Relaxed structures from a DFT study of Mo on Sn's site in SnO2 (P42/mnm)

They can include metastable forms and reference structures, such as a clean host or a free molecule. Learned potentials proposed many of the starting structures, and made any amorphous part.

A periodic cell (MoO80Sn39, net moment 2 μB), relaxed in r2SCAN:
120
Lattice="9.5192 -4.7596 -6.4013 -4.7596 -9.5192 6.4013 -9.5192 4.7596 -6.4013" pbc="T T T"
O 0.911 -0.912 -11.229
O 1.448 -3.297 -9.605
O -1.455 -1.458 -9.599
O -3.304 1.457 -9.598
O -3.84 -5.692 -7.996
O -0.93 -3.84 -8
O 3.833 -3.836 -8.004
Sn -2.383 -2.379 -8
Sn 2.375 -2.379 -8.003
O -3.839 -0.922 -8
O 0.921 -0.922 -8.003
O -5.688 0.927 -8.003
O -3.337 -8.097 -6.401
O -1.466 -6.227 -6.401
O 3.304 -6.215 -6.402
Sn -4.764 -4.758 -6.4
Sn -0.005 -4.764 -6.402
Sn 4.757 -4.755 -6.401
O -3.306 -3.305 -6.401
O 1.453 -3.306 -6.404
O 6.21 -3.299 -6.4
O -6.219 -1.454 -6.401
O -1.458 -1.457 -6.401
Sn -4.765 0.006 -6.401
Sn 0 0 -6.401
O -8.058 1.45 -6.402
O -3.304 1.459 -6.399
O -5.681 -8.597 -4.803
O -0.932 -8.601 -4.805
O 3.839 -8.594 -4.8
Sn -7.132 -7.146 -4.799
Sn -2.388 -7.145 -4.8
Sn 2.38 -7.139 -4.801
Sn 7.143 -7.13 -4.799
O -3.841 -5.688 -4.803
O 0.92 -5.686 -4.803
O 5.688 -5.677 -4.803
O -5.681 -3.833 -4.798
O -0.929 -3.84 -4.803
O 3.833 -3.837 -4.801
Sn -7.14 -2.379 -4.8
Sn -2.383 -2.379 -4.802
Sn 2.378 -2.381 -4.803
O -8.598 -0.925 -4.798
O -3.839 -0.923 -4.802
O 0.924 -0.925 -4.804
O -5.686 0.927 -4.797
Sn -7.145 2.385 -4.805
O -1.464 -10.97 -3.203
Sn -4.764 -9.514 -3.204
Sn -0.001 -9.52 -3.2
Sn 4.763 -9.521 -3.2
O -3.301 -8.065 -3.198
O 1.455 -8.063 -3.202
O 6.217 -8.063 -3.202
O -6.214 -6.214 -3.197
O -1.458 -6.216 -3.203
O 3.304 -6.215 -3.202
Sn -9.518 -4.763 -3.202
Sn -4.759 -4.759 -3.199
Sn -0.001 -4.76 -3.202
Sn 4.758 -4.756 -3.199
O -8.063 -3.304 -3.199
O -3.302 -3.303 -3.198
O 1.454 -3.305 -3.204
O -10.977 -1.456 -3.199
O -6.215 -1.456 -3.199
O -1.458 -1.454 -3.203
Sn -9.523 0.002 -3.201
Sn -4.759 0.001 -3.201
Sn 0.005 -0.005 -3.197
O -3.296 1.451 -3.198
Sn 2.385 -11.904 -1.596
O 0.926 -10.446 -1.604
O -5.684 -8.594 -1.596
O -0.92 -8.596 -1.599
O 3.838 -8.594 -1.603
Sn -7.138 -7.138 -1.597
Sn -2.377 -7.14 -1.599
Sn 2.38 -7.14 -1.601
O -8.593 -5.682 -1.6
O -3.831 -5.679 -1.598
O 0.921 -5.686 -1.603
O -10.448 -3.842 -1.598
O -5.68 -3.833 -1.597
O -0.919 -3.831 -1.598
Sn -11.903 -2.389 -1.602
Sn -7.14 -2.38 -1.6
Sn -2.372 -2.374 -1.601
Sn 2.372 -2.373 -1.602
O -8.599 -0.925 -1.6
O -3.828 -0.918 -1.596
O 0.921 -0.922 -1.598
O -1.456 -10.978 -0.002
O 3.299 -10.969 0.001
Sn 0.005 -9.525 0
O -3.302 -8.062 0
O 1.459 -8.065 0
O -10.97 -6.22 -0.001
O -6.213 -6.213 0.003
O -1.454 -6.214 0
Sn -9.517 -4.764 0.001
Sn -4.755 -4.755 0.001
Sn 0.004 -4.761 0
O -8.064 -3.304 0.001
O -3.294 -3.292 0
O -1.423 -1.422 0
Mo 0 0 0
O 0.928 -10.446 1.602
O -5.681 -8.597 1.602
O -0.921 -8.596 1.599
Sn -7.135 -7.14 1.602
Sn -2.377 -7.14 1.599
O -8.593 -5.683 1.604
O -3.83 -5.679 1.599
O -0.92 -3.827 1.595
O -1.456 -10.976 3.197
O -3.305 -8.061 3.199
O -6.208 -6.222 3.204
O -5.671 -8.607 4.829
